crystal & space group & case & functional & result \\
\hline
Si$_2$TaTi & R$\bar{3}$m & (11$\bar{2}$0) face, 7.2-Å-thick slab & PBE & mean nearest-neighbour distance 2.516 Å; vertical distance between the film's topmost and bottommost nuclei 5.961 Å; shortest nearest-neighbor distance 2.454 Å \\
Ga$_6$KNa$_3$ & I4mm & - & PET-MAD-S 1.6 (machine-learned potential) & compression modulus 31 GPa \\
BiBr$_3$ & C2/m & 2D sheet, 1-layer-thick film & rev-vdW-DF2 & m$_e$* 0.49 m₀ \\
IrLaP & I4$_1$md & (110) face, 4.4-Å-thick slab & r2SCAN & electronic density of states near the Fermi level (within about 0.2 eV) 0.564 states/eV per atom \\